Computed values

hydroxylated wurtzite ZnO(10-10) slab with surface densities of 3.0 terminal OH, 3.0 bridging OH and 3.0 H2O per nm², C atom (in C2H3O2; bonded to 3 H and C) of reacted acetic acid (split into C2H3O2 (on Zn) and H (on O)), surface coverage 0.75 nm⁻² by r²SCAN+rVV10 (remark: other products may be lower) → C–H bond length 1.09 Å, length of the C–C bond 1.51 Å, height above the topmost non-hydrogen atom of the adsorbate-free surface 2.1 Å
Ge(100)-(2×1):H,OH with one of each on every dimer and all OH along the same edge of the row, C atom (in C4H12NSi; bonded to 3 H and C; one of 2 alike) of the adsorbed product of the step O-H* + SiH2(NEt2)2 → O-SiH2(NEt2)* + HNEt2, surface coverage 0.78 nm⁻² by r²SCAN+rVV10 (remark: the product may have lower forms) → C–H bond length 1.09 Å, length of the C–C bond 1.52 Å, height above the topmost non-hydrogen atom of the adsorbate-free surface 2.5 Å
hydroxylated monoclinic ZrO2 (-111) facet with 4.5 μ-OH groups per nm², C atom (bonded to 3 H and Al; C-Al 1.99 Å) of intact adsorbed AlMe2(OiPr), surface coverage 0.75 nm⁻² by r²SCAN+rVV10 (remark: a bond of the surface opens) → C–H bond length 1.10 Å, height above the topmost non-hydrogen atom of the adsorbate-free surface 1.4 Å
β-Si3N4(0001) surface with 6.0 OH and 6.0 NH groups per nm², C atom (bonded to 3 H and Ga; one of 3 alike) of intact adsorbed GaMe3, surface coverage 0.67 nm⁻² by r²SCAN+rVV10 (remark: the surface is metastable, as it has a lower form) → C–H bond length 1.09 Å, C–Ga bond length 1.97 Å, height above the topmost non-hydrogen atom of the adsorbate-free surface 2.4 Å
hydroxylated monoclinic HfO2(-111), with 2.3 terminal OH and 2.3 bridging OH per nm², C atom (in C8H20N2OTa; bonded to 3 H and C; C-C 1.52 Å; one of 2 alike) of the adsorbed product of the step O-Ta(NtBu)(NEt2)2* + H2O → O-Ta(NtBu)(NEt2)(OH)* + HNEt2 (earlier: Ta(NtBu)(NEt2)3 binds at O-H and loses NEt2 as HNEt2), coverage 0.76 per nm² by r²SCAN+rVV10 (remark: the product may have lower forms) → C–H bond length 1.09 Å, height above the topmost non-hydrogen atom of the adsorbate-free surface 3.1 Å
OH-terminated α-cristobalite SiO2(101) bearing 4.9 single Si–OH groups per square nanometer, C atom (in C2H3Cl2HfO2; bonded to 3 H and C) of the adsorbed product of the step O-HfCl3* + AcOH → O-HfCl2(OAc)* + HCl (earlier: HfCl4 binds at O-H and loses Cl as HCl), surface coverage 0.61 nm⁻² by r²SCAN+rVV10 (remark: the product may have lower forms) → C–H bond length 1.09 Å, length of the C–C bond 1.48 Å, height above the topmost non-hydrogen atom of the adsorbate-free surface 2.2 Å
hydroxylated anatase TiO2(001) surface (4.7 terminal OH/nm²), C atom (bonded to 3 H and O; one of 4 alike) of intact adsorbed Hf(OMe)4, surface coverage 0.78 nm⁻² by r²SCAN+rVV10 (remark: the real surface's full reconstruction is left out) → C–H bond length 1.09 Å, C–O bond length 1.43 Å, height above the topmost non-hydrogen atom of the adsorbate-free surface 1.4 Å
bare Si0.5Ge0.5(100) in the p(2×2) buckled-dimer reconstruction, C atom (bonded to 2 H, C and Zn; one of 2 alike) of intact adsorbed ZnEt2, surface coverage 0.82 nm⁻² by r²SCAN+rVV10 (remark: one random arrangement of the alloy; at best metastable, as a reacted form is lower) → C–H bond length 1.10 Å, length of the C–C bond 1.53 Å, C–Zn bond length 1.95 Å, height above the topmost non-hydrogen atom of the adsorbate-free surface 1.6 Å
OH-terminated α-Al2O3(1-102) with terminal and bridging OH densities of 4.1 and 4.1 nm⁻², respectively, C atom (bonded to 3 H and C) of intact adsorbed EtOH, surface coverage 0.82 nm⁻² by r²SCAN+rVV10 → C–H bond length 1.09 Å, length of the C–C bond 1.51 Å, height above the topmost non-hydrogen atom of the adsorbate-free surface 2.0 Å
Ir(111) surface with a 1/4 ML (2×2) oxygen overlayer in fcc hollow sites, C atom (bonded to 3 H and Si; one of 3 alike) of intact adsorbed SiMe3F, surface coverage 0.98 nm⁻² by r²SCAN+rVV10 → C–H bond length 1.09 Å, C–Si bond length 1.85 Å, height above the topmost non-hydrogen atom of the adsorbate-free surface 2.8 Å
GaAs(100)-(2×2), ending in As dimers with one H each, C atom (in C5H16NSi, which has no bond to the surface; bonded to 3 H and N; one of 2 alike) of reacted SiMe3(NMe2) (turned into C5H16NSi (with H from the slab, with no bond to the surface)), coverage 0.78 per nm² by r²SCAN+rVV10 (remark: other products may be lower) → C–H bond length 1.09 Å, C–N bond length 1.48 Å, height above the topmost non-hydrogen atom of the adsorbate-free surface 2.3 Å